Calculated properties

Calculations on Zr5AlGe2N [Cmcm] with DFT (r2SCAN) yield a G of 87 GPa and an elastic modulus of 216 GPa. Calculations on tetragonal Ga2ZnGeN4 [I-42m, #121] (temperature: 300) with hybrid DFT (HSE06) yield a κL along the highest-κL direction (BTE, HSE06, 300 K) of 89.98 W m-1 K-1, an orientation-averaged phonon thermal conductivity at room temperature excluding phonon-isotope scattering (BTE with the HSE06 hybrid functional) of 97.58 W m-1 K-1, a relative weight of the four-phonon channel in the scattering of phonons that carry heat, from HSE06-based Boltzmann transport at room temperature of 3.0 %, a phonon mean-free-path at a normalised accumulated thermal conductivity of 0.5 at room temperature (Peierls–Boltzmann equation, HSE06) of 331.1 nm, a phonon thermal conductivity along a at room temperature from the BTE with HSE06 force constants of 86.54 W m-1 K-1 and a lattice contribution to the thermal conductivity along b at room temperature (Boltzmann transport, HSE06 hybrid functional) of 86.54 W m-1 K-1.